Calculated properties

wurtzite CuCl (space group P6$_{3}$mc, #186) was studied in GGA-PBE, where its calculated smallest direct gap equals 0.551 eV. Experiment gives CuCl (F-43m) a band gap of 3.4 eV.
Within HSE06@PBE, PbGeSSe (space group Pmc2$_{1}$, #26) (-1% biaxial strain parallel to (010)) is found to have a calculated smallest direct gap of 1.390 eV.
GeCN$_{2}$O (space group P2$_{1}$, #4) (+1.5% [100]/[010] shear strain) was studied in HSE06@PBE, where its calculated smallest direct gap equals 5.752 eV.
Within HSE06@PBE, ordered MoSe$_{0.25}$Te$_{1.75}$ (space group P3m1, #156) (under uniaxial strain of +1% in the [1$\bar{1}$00] direction, other dimensions fixed) is found to have a calculated smallest direct gap of 1.064 eV.